First-principles data

| Formula | Symmetry | Case | Functional | Bulk modulus B [GPa] |
|---|---|---|---|---|
| Hf2SnGeO8 | Cmmm | on the lattice of Hf2TiGeO8 | DFT (r2SCAN) | 272 |
| F6 Ga1 Tl1 | R$\bar{3}$, rhombohedral | - | vdW-DF-cx | 42 |
| Fr2 Li1 Na1 Se2 | P$\bar{4}$m2, tetragonal | - | PET-MAD-S 1.6 (machine-learned potential) | 19 |
| Al2 Mo1 Rh3 | P4/mmm, tetragonal | - | MACE-MPA-0 (machine-learned potential) | 229 |
| Pb3CdS4 | Pmm2 | - | PET-OMat-S (machine-learned potential) | 35 |
| O3 U1 | P6/mmm, hexagonal | - | PET-OMat-S (machine-learned potential) | 206 |
| Ag1 Al2 Li1 Se4 | I$\bar{4}$2m, tetragonal | - | DFT (PBEsol) | 50 |
| Mg2YAsO6 | R3 | - | SevenNet-l3i5 (machine-learned potential) | 151 |
| B2 Ca1 Te4 | I4/m, tetragonal | - | PET-OMAD-S (machine-learned potential) | 29 |
| YAu3O6 | C2/m | - | MACE-MPA-0+D3(BJ) (machine-learned potential) | 109 |
| Hg3 Mg3 S1 Se5 | P3m1, trigonal | - | PET-MAD-S 1.6 (machine-learned potential) | 48 |
| CoPt3Al12 | P4/mmm | - | EAM (force field) | 134 |
| Ni1 V1 | I4$_1$/amd, tetragonal | - | DFT (PBEsol) | 213 |
| RhNiAgAl3 | Amm2 | - | MACE-MPA-0 (machine-learned potential) | 147 |
| Ba4 Hf3 O10 | I4/mmm, tetragonal | - | DFT (PBEsol) | 147 |
| Co2 Ga4 Ir1 Pd1 | R$\bar{3}$m, rhombohedral | - | DFT (r2SCAN) | 172 |